CuPt-ordered In₀.₅Ga₀.₅P, +3% (0001) biaxial strain, out-of-plane dimension fixed by GGA-PBEsol → electron effective mass m* 0.06 m_e [experimental value: In0.5Ga0.5P (partially ordered, R3m): electron mass 0.08 m_e (film, from linear shift of interface free-electron to acceptor line in GaAs/In0.5Ga0.5P heterostructure, magneto-photoluminescence)]
ordered GeS₀.₁₂₅Se₀.₈₇₅ (Cm), -2.25% uniaxial deformation along [010] by rev-vdW-DF2 → volume 23.3 Å3/atom
ordered HgSe₀.₄Te₀.₆ (R3m), +3% (001) biaxial strain, out-of-plane dimension fixed by GGA-PBEsol → elastic strain energy 17.15 meV/atom, mean in-plane stress (negative in compression) 2.581 GPa
WSnS₃Se, 2D sheet by HSE03 (remark: doubtful: this k-mesh is coarse for a metal) → WF 6.11 eV
Lu₂AsPO₈ (I-4m2) by GGA-PBEsol → c33 371.0 GPa, c44 74.85 GPa
MnCoPdNi (Pmm2), -3% (001) biaxial strain, out-of-plane dimension fixed by LDA → density of electronic states g(E) within roughly 0.2 eV on either side of the Fermi level 1.719 states/eV per atom, mean magnitude of the group velocity on the Fermi surface 1.760 10⁵ m/s, spin polarization P close to the Fermi level 3.24 %, largest on-site spin moment 1.141 Bohr magnetons
Ca₃LaPb₈ (P-4m2) by optB88-vdW → formation energy from the elements -0.24 eV per atom
Si₄CSn₃ (Pm), +3% uniaxial deformation along [010] by PET-MAD-S 1.6 (machine-learned potential) → elastic strain energy 5.003 meV/atom, uniaxial stress (tension positive) 2.404 GPa